low-density amorphous InGaZnO4 (5.24 g/cm³), O atom (bonded to 2 Ga and 1 Zn; 1.68 Å from the defect) at interstitial H (charge +1; as a hydroxyl; nearest metals Ga at 2.5 Å, Ga at 2.6 Å, Zn at 2.6 Å, In at 2.7 Å and Ga at 2.9 Å) by LAK on r²SCAN geometries (remark: such values missed their lab check; a learned potential made the glass) -> nuclear quadrupole coupling constant C_Q of ¹⁷O 4.39 MHz